ωB97X-D3(BJ) predicts that the saddle point of the gas-phase VCl4 + CH3CH(CH3)OH → V(CH3CH(CH3)O)Cl3 + HCl protolysis step (doublet reaction channel) has a length of the breaking V–Cl bond of 2.64 Å, a breaking-bond V-Cl MBO of 0.50, a length of the breaking H–O bond of 1.26 Å, a breaking-bond H-O MBO of 0.33, a length of the forming V–O bond of 1.83 Å and a Mayer bond order of the incipient V···O bond of 0.80.
ωB97X-D3(BJ) gives the vapor-phase conversion of VOCl3 and SiH2I2 into VOCl2I and SiH2ClI by exchange of ligands a reacting V-Cl bond length in reactant 1 of 2.12 Å, a V-Cl Mayer BO (reacting bond, reactant 1) of 1.12, a Hirshfeld atomic charge on vanadium in reactant 1 of 0.45 e, a r(Si-I) for the reacting bond of reactant 2 of 2.41 Å, a MBO(Si–I) for the reacting bond in the second reactant of 1.18 and a Hirshfeld (stockholder) charge of silicon in the second reactant of 0.24 e.
ωB97X-D3(BJ) predicts that the product-side complex on the gas-phase ligand-exchange pathway from VCl4 + AlI3 to VCl3I + AlClI2 (spin multiplicity 2) has a scissile V–Cl bond distance of 2.53 Å, a MBO of the V–Cl bond that breaks in the reaction of 0.51, a scissile Al–I bond distance of 4.30 Å, a MBO of the Al–I bond that breaks in the reaction of 0.00, a separation of the vanadium and iodine atoms between which the reaction forms a bond of 2.45 Å and a Mayer bond order (MBO) of the V–I bond created during the reaction of 1.43.